First-principles data

PBEsol gives Ti<sub>2</sub>TaZrSi<sub>4</sub> (space group Pmm2) (12 GPa) a lattice parameter a of 3.565 Å, a b of 7.462 Å, a cell parameter along the c axis of 4.292 Å, a density of 6.984 g/cc, a mean nearest-neighbor separation of 2.549 Å and a minimum distance from Ta to its nearest neighbors of 2.638 Å.
PBEsol predicts that CuAu<sub>2</sub>Pd<sub>2</sub>Co (space group Pm) ((001) plane strained biaxially by -1%) has a magnetization M of 0.38 μ_B/atom.
PBEsol0 predicts that TiAsCl (space group P3m1) ((0001) biaxial strain, ε<sub>∥</sub> = +1%, ε<sub>⊥</sub> = 0) has a computed direct gap E<sub>g</sub>,dir of 2.342 eV.
PBE predicts that ordered Sn<sub>0.5</sub>Si<sub>0.5</sub>O<sub>2</sub> (space group Pmn2<sub>1</sub>) ((001) plane strained biaxially by +1%) has an average volume per atom of 10.3 Å3/atom.
PBEsol predicts that GaAl7As8 (space group C2/m) has an electronic density of states near the Fermi level (within about 0.4 eV) of 0.251 states/eV per atom.
PBE+D3(BJ) gives LaLuO3 (space group P3m1) (at 16 GPa) an average volume per atom of 12.9 Å3/atom.
PBE+D3(BJ) gives MoW<sub>3</sub>S<sub>2</sub>Se<sub>6</sub> (space group P3m1) an average volume per atom of 19.2 Å3/atom.
PBEsol gives Al<sub>2</sub>PbTe<sub>4</sub> (space group I422) a density of 5.928 g/cc, a mean nearest-neighbor separation of 2.747 Å, a lattice parameter a of 8.070 Å, a cell parameter along the c axis of 6.639 Å and an average distance from the Pb site to its 8 nearest neighbors of 3.396 Å.